DFT results

crystal, case, method, remark, result
"hydroxylated α-cristobalite SiO2(101) (4.9 OH/nm², single silanols)", "etch step (*O)2SiF2 + HCOOH(g) → (*O)SiF2(OCHO) + *OH (HCOOH breaking the Si-O back bond; once the site has reacted with 1 HF), supercell cross-section 1.63 nm²", rev-vdW-DF2//r2SCAN+rVV10, not checked against measurements, E_ads of the reactant (negative if bound) -0.62 eV; ΔE_rxn from isolated reactants to product 0.09 eV; energy change on forming the product from the separated reactants at the most favourable site identified -0.04 eV
a-InGaZnO4 (cooling rate 3 K/ps), "Zn atom (bonded to 4 O; 3.08 Å from the defect) at an O vacancy holding one H (charge +1; as H on metal; the missing O was bonded to 1 Ga and 3 Zn; nearest metals Ga at 1.8 Å, Zn at 1.9 Å, Zn at 2.9 Å, Zn at 3.1 Å and Ga at 3.3 Å)", r2SCAN meta-GGA, such values missed their lab check; a learned potential made the glass; includes a lasting rearrangement of the glass, ⁶⁷Zn quadrupole coupling constant (C_Q) -22.2 MHz; EFG asymmetry parameter η 0.63
H-loss channel forming SiHCl⁻ in DEA to gaseous SiH2Cl, -, PBE0-D3(BJ)//ωB97X-D3(BJ), not checked against measurements, thermodynamic threshold energy at 0 K 1.30 eV
bare Ru(0001), "F atom (bonded to Hf, and to Ru of the surface; one of 3 alike) of intact adsorbed HfF4, coverage 0.99 per nm²", r2SCAN+rVV10, -, bonded F–Hf distance 2.03 Å; distance from adsorbate F to the bonded surface Ru atom 2.24 Å; height relative to the topmost heavy atom of the surface before adsorption 2.3 Å
otherwise Cl-covered Ge(001)-2×1, "reaction Cl* + H* → HCl(g) (recombinative desorption) at the two atoms of one dimer (Ge-Cl and Ge-H), 2.56 nm² cell", r2SCAN+rVV10, not checked against measurements, "ΔE to the non-interacting products (reaction energy) 1.97 eV; reaction energy ΔE before by-product desorption, products adsorbed 1.47 eV; desorption energy of the gas-phase product 0.50 eV"
the gas-phase dissociative ionization e⁻ + MoF6 → MoF5⁺ + F + 2 e⁻, -, ωB97M-V//ωB97X-D3(BJ), not checked against measurements, thermodynamic threshold energy at 0 K 13.77 eV
interstitial O in a stack of amorphous HfO2 between Pt(111) electrodes, "1.7 Å from the electrode's outer plane at interface 1, 9.9×10¹³ per cm²", LAK, one site in one model; the defect moves or rebonds away from this site; includes a wider rearrangement of the stack; run without spin; only its sign was checked against measurements, ΔSBH for electrons (positive = increase in effective work function) -0.07 eV
amorphous ternary oxide containing indium and zinc in a mole ratio of 5 to 1, "In atom (bonded to 6 O; 3.35 Å from the defect) at an O vacancy holding one H (charge +1; as H on metal; the missing O was bonded to 4 In; nearest metals In at 2.2 Å, In at 2.3 Å, In at 2.5 Å, In at 2.7 Å and Zn at 2.9 Å)", r2SCAN meta-GGA, "such values missed their lab check, which had only other elements; a learned potential made the glass", C_Q (e²qQ/h) of ¹¹⁵In 175 MHz; EFG asymmetry parameter η 0.85
third transition state in the aqueous cleavage of the Si-N bond of Si(NH2)2F-NHSiH3 (a cluster model of silicon nitride) by acid hydrolysis with H3O⁺, "no further explicit waters, etchant at 1 mol/L, associative path; at this point: Si-N breaks", B3LYP-D4/C-PCM, -, interatomic distance r(Si-N) for the bond to the departing group 3.097 Å; magnitude of the unstable-mode frequency 142 cm⁻¹
"Hf-doped layered hexagonal AlN with charge-compensating cation vacancies (Hf on 18.8%, vacancies on 6.25% of cation sites), layers held flat", "zero pressure, one Al36Hf9N48 SQS", r2SCAN+rVV10, -, volume per cation site 21.12 Å3; axial ratio c/a 1.267
clean Ga-adatom GaN(0001)-(2×2) surface, "reaction H2O(g) → OH* + H* (dissociative adsorption; OH goes to the Ga rest atom and H to the Ga adatom) at an adatom and the nearest rest atom (bare Ga and bare Ga), periodic surface cell, 1.05 nm²", HSE06-D3(BJ)//r2SCAN+rVV10, not checked against measurements, "reactant adsorption energy (negative if bound) -1.32 eV; energy of reaction, from isolated reactants to product -1.64 eV"
CH3NH2(ads) → CH2NH2(ads) + H(ads) on the Mo(321) surface, -, optB88-vdW//rev-vdW-DF2, the same calculation in rev-vdW-DF2 missed its lab check, "intrinsic activation energy of the surface step, from the adsorbed reactant 0.73 eV; TS energy vs. gas-phase reactant -0.66 eV"
carbon atom replacing selenium in a free-standing InSe monolayer, -, HSE06 hybrid DFT, "such sites, shapes and spins missed their lab check", "μ_spin, net, at charge +2 0.0 μ_B; separation between the C atom and its closest neighbour, In, for q = +2 2.16 Å; Bader net charge on carbon in charge state +2 -1.37 e; μ_spin, net, at charge +1 1 μ_B; separation between the C atom and its closest neighbour, In, for q = +1 2.14 Å; Bader net charge on carbon in charge state +1 -1.36 e"
gaseous CHF2I⁻, "doublet, in loosely held pieces, anion of: difluoroiodomethane", ωB97X-D3(BJ), -, d(C–H) 1.099 Å; d_min(C–F) 1.340 Å; d(C–I) 3.833 Å
Ru-site Al in amorphous Ru70Ta30, "mean across local environments, one per site", r2SCAN meta-GGA, a learned potential made the glass, Bader charge of Al 1.82 e; QTAIM atomic volume of Al 6.0 Å3; magnetic moment of Al 0.0 μ_B; separation of the aluminum atom from its closest neighbor 2.48 Å
the gas-phase ion-pair formation e⁻ + PH2 → PH⁺ + H⁻ + e⁻, -, ωB97M-V//ωB97X-D3(BJ), not checked against measurements, thermodynamic threshold energy at 0 K 12.50 eV